compound; case; functional; remark; segregation energy relative to an interstitial site in bulk Au (negative = favorable segregation) [eV]
H segregated at the Σ5 (310)[001] symmetric tilt grain boundary in fcc Au; substituting for Au 1.3 Å from the boundary plane, one solute atom per 0.54 nm²; r2SCAN meta-GGA; "this method missed its lab check; the solute relaxes over 1 Å off that site"; -0.34